Calculated properties

formula  symmetry  system  theory  remark  result
Ti5Mo3  Pmm2  neutral B interstitial, 32-atom cell  DFT (r2SCAN)  -  density of states within about 0.4 eV of the Fermi level 1.224 states/eV per atom
Ti3TaAl2C2  P3m1  (11-20) surface, 4.6 Å film  PET-OMat-S (machine-learned potential)  -  surface energy 2.4 J/m²
rhombohedral AlNbC2  R-3m  (11-20) surface, 9.3 Å film  DFT (r2SCAN)  -  surface energy 2.8 J/m²
Mg3Ir2PdIn3  -  slab cut parallel to the (10-10) plane, about 13 Å thick (on the ordered crystal's own axes), with Al for the outermost In  DFT-LDA  -  work function 3.9 eV
monoclinic PtSeTe  P2_1/m  -  rev-vdW-DF2  doubtful: it includes the strain energy of another functional's geometry  formation energy -0.4 eV per atom
tetragonal HfTaMn2  P4/mmm  (110) surface, 8.7 Å film  hybrid DFT (HSE06)  doubtful  work function 4.5 eV
rhombohedral SrCu3  R-3m  (11-20) surface, 4.2 Å film  DFT (r2SCAN)  -  mean distance to the nearest neighbour 2.530 Å; distance between the film's outermost nuclei 2.111 Å; shortest distance between two atoms 2.366 Å
Sr2NF  -  slab cut parallel to the (001) plane, about 13 Å thick, with Cl for the outermost F  DFT (r2SCAN)  -  electron affinity 1.8 eV
rhombohedral Y2SnC  R-3m  neutral Sn-site vacancy (VSn), 28-atom cell  r2SCAN+SOC  -  density of states within about 0.4 eV of the Fermi level 0.322 states/eV per atom
YAuCuIn  -  slab cut parallel to the (110) plane, about 10 Å thick  DFT (r2SCAN)  -  work function 3.8 eV
MoCuAl4  I4/mmm  neutral Mo vacancy, 24-atom cell  r2SCAN+D3(BJ)  -  density of states within about 0.4 eV of the Fermi level 0.330 states/eV per atom
orthorhombic V12MnAl3  Pmmm  neutral Al-site vacancy (v_{Al}) (site 1 of 2), 32-atom cell, from the pure elements  DFT (r2SCAN)  -  formation energy 4.0 eV